We ran ωB97X-D3(BJ) on gaseous AlF(OH)⁺ (singlet, cation of: fluoro(hydroxo)aluminium) and found that its vibrational zero-point energy is 0.410 eV, its lowest harmonic vibrational frequency is 86 cm⁻¹ and its maximum harmonic wavenumber ν̃_max is 3973 cm⁻¹. When the reaction BuSH → C4H9S* + H* (by C-H scission; BuSH = butanethiol) on bare Ru(0001) (1.01 nm² cell, gas at 10 Pa) is calculated with transition-state theory on rev-vdW-DF2//r2SCAN+rVV10 (remark: this method missed its lab check on sticking probabilities; with estimated vibrations), the base-10 logarithm of the unimolecular rate constant from the adsorbed state in s⁻¹ at 250 °C is 8.3. When a Ga atom (neighbours O at 1.85, 1.86, 1.86 and 1.87 Å; nearest metal Ga at 3.11 Å; 1.67 Å from the defect) at an O vacancy (charge +1; the missing O was bonded to 2 Ga and 1 Zn; nearest metals Ga at 1.7 Å, Ga at 2.5 Å, Zn at 2.8 Å, Ga at 3.4 Å and Ga at 3.6 Å) in amorphous gallium-zinc oxide (5:1 Ga:Zn) is calculated with r2SCAN (remark: a learned potential made the glass; it may ionize in a larger cell; this form is never the stable one in HSE06), the local s spin magnetization inside the PAW sphere is 0.013 electrons, the on-site p spin magnetisation within the PAW radius is 0.008 electrons and the d contribution to the atomic spin moment inside the PAW sphere is 0.000 electrons. We ran PBEsol on the band of the torsion of OH bonded to Si (one mode per cell) at the reacting site before the step O-H* + O-SiMe2(NMe2)* → (O)2SiMe2* + HNMe2 (earlier: SiMe2(NMe2)2 binds at O-H and loses NMe2 as HNMe2) on amorphous SiO2 with 4.1 OH per nm² (1.5 nm² cell) (remark: not checked against measurements; one small patch, and a learned potential made the glass) and found that its out-of-plane IR intensity per cell is 1.3 km/mol. We ran r2SCAN on an O atom (bonded to 4 In; to 3 In without the defect; 2.99 Å from the defect) at interstitial H (charge -1; as a hydroxyl; nearest metals In at 2.4 Å, In at 2.6 Å, In at 2.6 Å, In at 2.9 Å and In at 3.0 Å) in amorphous In-Zn oxide (In:Zn = 5:1) (remark: such values missed their lab check; a learned potential made the glass; it may ionize in a larger cell; metals trap two of the electrons, and in HSE06 such forms are almost never as stable as charge +1; includes a lasting rearrangement of the glass) and found that its ¹⁷O quadrupole coupling C_Q (eQV_zz/h) is 2.96 MHz and its quadrupolar asymmetry parameter η_Q is 0.42. When PtYAs in P6₃/mmc, no. 194 (r2SCAN structure) is calculated with HSE06 + Boltzmann transport with a constant mean free path (remark: not checked against measurements), the Δρ_⊥/ρ_0 (orbital, averaged over three axes, Bλ = 100 T·nm) is 0.58 %, the Δρ_⊥/ρ_0 (orbital, averaged over three axes, Bλ = 1000 T·nm) is 23 %, the orbital LMR at B × MFP = 100 T nm (mean of three axes) is 0.20 % and the orbital LMR at B × MFP = 1000 T nm (mean of three axes) is 5.5 %. We ran rev-vdW-DF2 on the band of the Ge-H stretch of GeH bonded to Ge and two Si (one mode per cell) at the reacting site after the step SnH4(g) → SnH3* + H* (at the two atoms of one dimer (bare Ge and bare Ge)) on Si(001)-2×1 with adsorbed H on all spectator sites (2.4 nm² cell) (remark: the product may have lower forms) and found that its band position (harmonic approximation) is 1975 cm⁻¹. We ran PBEsol ΔSCF on r2SCAN geometries on a zinc interstitial in wurtzite ZnO in P6₃mc, no. 186 (charge +2, atom: O with 5 Zn at 2.03 to 2.14 Å, 2.0 Å from the defect) (remark: such values missed their lab check) and found that its binding-energy shift of the O 1s photoemission peak from its position in the defect-free material is 1.03 eV. We ran ωB97M-V//ωB97X-D3(BJ) on the InF₃···CH₃ pre-reaction complex for gas-phase abstraction leading to InF₂ + CH₃F (doublet) (remark: not checked against measurements) and found that its H_rel (298 K, separated reactants as zero) is -51.1 kJ/mol. When a hydrogen interstitial defect in TaC in Fm3̄m, no. 225 (most stable site, H next to 1 C) is calculated with r2SCAN, the shortest H-C interatomic distance is 1.13 Å and the distance between the H atom and the closest C site of the perfect lattice is 1.07 Å. When a Zn atom (bonded to 4 O; to 5 O without the defect; 2.49 Å from the defect) at an O vacancy (charge 0; the missing O was bonded to 1 Ga and 3 Zn; nearest metals Zn at 2.1 Å, Zn at 2.1 Å, Zn at 2.5 Å, Ga at 2.6 Å and Ga at 3.1 Å) in amorphous oxide with a metal composition of In:Ga:Zn = 1:3:6 is calculated with r2SCAN (remark: not checked against measurements; a learned potential made the glass; with the core hole its sign may differ), the initial-state Zn 1s binding energy relative to the average for zinc in the defect-free film is 0.42 eV and the ΔE_B(Zn 1s, initial state) with respect to the same site in the defect-free cell is 0.13 eV. When the surface reaction TaI₅_ads + Al_ads → TaI₄_ads + AlI_ads on Al-terminated Al₃Ta(110) is calculated with harmonic transition-state theory on rev-vdW-DF2 (remark: this method missed its lab check on barriers; the surface itself rearranges; close to its periodic image, so may depend on the cell's size), the log10 of the backward rate constant in site⁻¹ s⁻¹ at 300 °C and unit coverages is 3.3.